Si dangling bond (backed by two Si and one O) with added SH near the interface of HfO2/SiO2 on Si(001), 0.6 Å into the Si from interface 1, the upper (001) face of Si against SiO2 by hybrid DFT (HSE06) (remark: one site in one model; shallow levels aren't counted; a lower structure may be missing) => stable charge q for EV ≤ EF ≤ EC of Si 0.00 e
Si4O5N2 on Si(001), Si dangling bond (backed by three Si, a model of the Pb1 centre) with B in place of the Si near the interface, 1.1 Å into the Si from interface 2 by hybrid DFT (HSE06) (remark: one site in one model; shallow levels aren't counted) => stable charge q for EV ≤ EF ≤ EC of Si 0.00 e
near-interface O vacancy in SiO₂/Si(110), 0.9 Å into the amorphous SiO2 from interface 2, at a site bonded to 2 Si by TASK (remark: one site in one model; shallow levels aren't counted) => stable charge q for EV ≤ EF ≤ EC of Si 0.00 e
an N dangling bond (backed by two Si) with added H near the interface of Si3N4 on Si(001), 4.2 Å into the amorphous Si3N4 from interface 2 by HISS (remark: one site in one model; shallow levels aren't counted; a lower structure may be missing) => stable charge q for EV ≤ EF ≤ EC of Si 0.00 e
near-interface O vacancy in HfO₂/Si(001), 4.2 Å into the amorphous HfO2 from interface 2, the lower (001) face of Si against HfO2, at a site bonded to 3 Hf by hybrid DFT (HSE06) (remark: one site in one model; shallow levels aren't counted; the defect moves or rebonds away from this site; a lower structure may be missing) => stable charge q for EV ≤ EF ≤ EC of Si 2 e
dangling bond on a Si atom back-bonded to three Si atoms, with Cl added, near the interface between Al₂O₃ and Si(001), 0.9 Å into the Si from interface 1, the upper (001) face of Si against Al2O3 by TASK (remark: one site in one model; shallow levels aren't counted; a lower structure may be missing; the passivant also bonds to other atoms) => stable charge q for EV ≤ EF ≤ EC of Si 0.00 e